Q: What does EAM (force field) give for PtPd4Ni4 in I4/mmm?
A: The bulk modulus B_0 is 173 GPa.

Task: estimate the PET-OMat-S (machine-learned potential) result for cubic Al2CuNi in Fm-3m, cubic.
Answer: bulk modulus B_0 140 GPa

Q: What does DFT (PBEsol) give for rhombohedral Al5Ag2Ni in R3m, rhombohedral?
A: The bulk modulus B_0 is 104 GPa.

Task: estimate the MACE-MPA-0+D3(BJ) (machine-learned potential) result for orthorhombic Sn2AuAgSc2S8 in Imm2, orthorhombic.
Answer: bulk modulus B_0 85 GPa

Q: What does PET-MAD-S 1.6 (machine-learned potential) give for orthorhombic Cu2GeSSe2 in Imm2, orthorhombic?
A: The bulk modulus B_0 is 69 GPa.

Q: What does r²SCAN+rVV10 give for monoclinic Sn2GeZnO4 in Pm, monoclinic?
A: The bulk modulus B_0 is 33 GPa.

Task: estimate the PET-OMAD-S (machine-learned potential) result for TiWGe2Si2 in F222.
Answer: bulk modulus B_0 163 GPa

Task: estimate the PET-OMat-S (machine-learned potential) result for Sc3Pt2In in P4/mmm.
Answer: bulk modulus B_0 100 GPa

Q: What does rev-vdW-DF2 give for cubic La4Po3Te in Pm-3m, cubic?
A: The bulk modulus B_0 is 54 GPa.

Q: What does SevenNet-0 (machine-learned potential) give for triclinic ordered Zn0.25Cd0.75GeN2 in P1, triclinic?
A: The bulk modulus B_0 is 143 GPa.

Task: estimate the DFT (PBEsol) result for triclinic RuZr4 in P-1, triclinic.
Answer: bulk modulus B_0 120 GPa

Task: estimate the DFT (PBEsol) result for orthorhombic AuTa4 in Fmmm, orthorhombic.
Answer: bulk modulus B_0 208 GPa

Task: estimate the MACE-MPA-0+D3(BJ) (machine-learned potential) result for Mg2Zn4In3GaO12 in Pm.
Answer: bulk modulus B_0 126 GPa

Q: What does MACE-MPA-0 (machine-learned potential) give for monoclinic Pt3PdLa4Si4 in C2, monoclinic?
A: The bulk modulus B_0 is 84 GPa.

Q: What does MACE-MPA-0 (machine-learned potential) give for Co7NiCu4 in P3m1?
A: The bulk modulus B_0 is 168 GPa.

Task: estimate the DFT (PBEsol) result for hexagonal NiCa6Sb2 in P-62m, hexagonal.
Answer: bulk modulus B_0 39 GPa